DFT results

SevenNet-l3i5 (machine-learned potential) gives a W dopant on a Hf site in trigonal HfTi2N3 (#164) (1-in-4 replacement) a substitution energy of 3.7 eV.
MACE-MPA-0 (machine-learned potential) gives an I dopant on a Te site in rhombohedral CrSiTe3 (#148) (1-in-18 replacement) (remark: doubtful: it includes the strain energy of another functional's geometry) a substitution energy of 0.3 eV.